At the r2SCAN+SOC level, IrY3(100) in Pnma, No. 62 (thickness t = 10.7 Å) shows an electronic density of states near the Fermi level (within about 0.2 eV) of 1.274 states/eV per atom. At the r2SCAN+D3(BJ) level, a sheet of VSnPtSe6 in Cm (1 layer) shows an average distance from each atom to its closest neighbor of 2.517 angstrom, a thickness d from the bottommost to the topmost atom of 3.179 angstrom, a lattice parameter along the a axis of 3.677 angstrom and a b-axis lattice constant of 18.48 angstrom. At the rSCAN level, As3Ti4 in I-43d, No. 220 shows an electronic density of states near the Fermi level (within about 0.4 eV) of 0.783 states/eV per atom. According to r2SCAN, BaCu4O4 in P4/nbm, No. 125 has an electronic density of states near the Fermi level (within about 0.4 eV) of 0.590 states/eV per atom, a spin polarisation in the vicinity of the Fermi level of -37.70 % and a maximum site-projected spin moment of 0.378 Bohr magnetons. At the HSE06 level, Al-site Cd (13-fold site) in Al16Ir7Ti6 in Fm-3m, No. 225 (1 of 16 replaced) (remark: doubtful) shows an electronic density of states near the Fermi level (within about 0.4 eV) of 0.452 states/eV per atom. According to PBEsol, Sr-site Mg (4-fold site) in strontium hafnium oxide in Cmcm, No. 63 (x_Mg = 12.5%) has a theoretical largest Eg near the Fermi energy of 4.067 eV and a theoretical energy gap between occupied and unoccupied states of 4.067 eV. Experimentally, undoped SrHfO3 (cubic perovskite, Pm-3m) has a band gap of 6.1 eV. According to MS1, HfS6SnTi in R3, No. 146 has a hole effective mass mh* harmonically averaged over directions of 0.791 m₀. According to TPSS, a freestanding sheet of ordered Hf0.75Zr0.25S0.5Se1.5 in Pm, No. 6 (2-layer slab) has an electron affinity χ of 5.13 eV. At the mBEEF level, Ir-site Au in CuIr2Zr in P4/mmm, No. 123 (x_Au = 25%) shows an electronic density of states near the Fermi level (within about 0.4 eV) of 0.274 states/eV per atom. At the PBEsol level, IrRh3(110) in Pmmm, No. 47 (thickness t = 10.9 Å) (remark: doubtful) shows an electronic density of states near the Fermi level (within about 0.2 eV) of 1.349 states/eV per atom. According to PBEsol, Co2Fe4Ti7 in C2/m, No. 12 has a magnetic moment of 0.26 μB/atom. According to LDA, GaScY(100) in P4/nmm, No. 129 (thickness t = 10.6 Å) (remark: doubtful: it includes the strain energy of another functional's geometry) has a specific surface energy of 1.42 J m-2. At the r2SCAN level, La3Pd2Ag in R-3c shows a lattice parameter along the a axis of 7.778 angstrom, a length of lattice vector c of 19.66 angstrom, a crystallographic density Dx of 7.134 g cm⁻³, an average distance from each atom to its closest neighbor of 2.925 angstrom and a shortest interatomic contact of 2.832 angstrom. At the PBEsol level, Co4FeNi8(100) in C2/m, No. 12 (thickness t = 11.6 Å) shows an average distance from each atom to its closest neighbor of 2.393 angstrom, a film thickness t from the outermost nuclear positions of 11.05 angstrom and a shortest interatomic contact of 2.337 angstrom. According to r2SCAN, As4Ca3P2Sr3 in P-62m, No. 189 has a cell volume per atom of 27.9 A^3/atom. According to PBEsol, Hf-site Ti (next to 9 Hf, 1 Pd and 4 Pt) in Hf4PdPt in P4/mmm, No. 123 (x_Ti = 6.25%) has an electronic density of states near the Fermi level (within about 0.4 eV) of 0.605 states/eV per atom. At the r2SCAN+D3(BJ) level, a freestanding sheet of AtNTh in P4/nmm, No. 129 (2-layer slab) shows an average distance from each atom to its closest neighbor of 2.770 angstrom, a thickness d from the bottommost to the topmost atom of 16.16 angstrom and an average layer spacing d_avg of 9.691 angstrom. According to r2SCAN+SOC, a neutral Ba vacancy in BaSrMg4 in F-43m (24-atom cell, from the pure elements) (remark: doubtful) has a defect formation enthalpy ΔHf of 1.84 eV. At the HSE06 level, AlNb5(010) in Cmmm, No. 65 (thickness t = 13.6 Å) (remark: doubtful: it includes the strain energy of another functional's geometry) shows a specific surface energy of 2.62 J m-2. According to r2SCAN, the (110) surface of SrMg4 in I4/m (15.2 Å film) has a specific surface energy of 0.68 J m-2. At the r2SCAN level, a (110) surface slab of NSZr4 (~8 Å slab cut parallel to {100} of the tetragonal parent structure, with Se occupying the outermost S sites) shows an electronic density of states near the Fermi level (within about 0.2 eV) of 0.926 states/eV per atom. According to vdW-DF3-opt2, La-site Zr (site 1 of 2) in lanthanum aluminum germanide in P63/mmc, No. 194 (1 of 12 replaced) has a substitution energy of 1.48 eV. At the r2SCAN level, Al6CoGa2(100) in Immm, No. 71 (thickness t = 8.2 Å) shows a specific surface energy of 1.28 J m-2. According to HISS, a sheet of Bi2PoSe2 in R3m (2 layers) has a theoretical Eg^dir of 0.642 eV and a hole effective mass mh* harmonically averaged over directions of 0.685 m₀.